First-principles data

## ordered Hg₀.₅Cd₀.₅Se [P4̄m2]
r2SCAN+rVV10 results
magnetic moment: 0.0 μB per atom

## LiMgPdZn [F4̄3m]
DFT (r2SCAN) results
phonon-limited resistivity at 300 K: 7 μΩ cm

## Tl2MgZrS4 [C2/c]
DFT (r2SCAN) results
density-of-states mass of the electrons: 1.42 mₑ
electron mass in the lightest direction: 0.79 mₑ
electron mass in the heaviest direction: 1.15 mₑ
electrons' distance to the next band at their edge: 0.35 eV
density-of-states mass of the holes: 0.48 mₑ
hole mass in the lightest direction: 0.17 mₑ

## Bi₃O₂SCl₃ [Pm]
r2SCAN+rVV10 results
magnetic moment: 0.0 μB per atom

## Y₂CF [P3̄m1]
DFT (r2SCAN) results
density: 4.80 g/cm³
energy above competing phases: 15 meV/atom
cohesive energy: 6.01 eV/atom
states at Fermi level: 0.13 per eV per atom

## Pd₇Be [R3]
PBEsol, from the Fermi surface results
mean plasma frequency: 2.02 eV

## Nb4FeSi [P4/mcc]
DFT (r2SCAN) results
density: 7.79 g/cm³
energy above competing phases: 79 meV/atom
cohesive energy: 6.10 eV/atom
states at Fermi level: 0.91 per eV per atom

## Cs₂LiBiF₆ [Fm3̄m]
hybrid DFT (HSE06) results
electronic permittivity: 2.44
lowest optical vibration: -137 cm⁻¹
top vibration frequency: 432 cm⁻¹